Calculated properties

[r2SCAN meta-GGA] HfNb3C2As2 (P3m1): volume-specific absorption cross-section σ_abs/V of a small sphere in H₂O (400–700 nm) = 14 μm²/μm³, volume-specific absorption cross-section σ_abs/V of a small sphere in H₂O (700–1350 nm) = 4.5 μm²/μm³